Simulation summary

crystal	symmetry	system	theory	work function [eV]
Sr2CaMg3 (110)	P4/mmm	5.7 Å film	HSE06	2.74
CeCoGe3	-	(100) surface slab, about 11 Å thick	r2SCAN	4.07
Ta3Ga2N	P4132	(001) surface, 5.2 Å film	PBEsol	3.92
Ta4Nb4Mo (110)	I4/mmm	13.8 Å film	PBEsol	4.70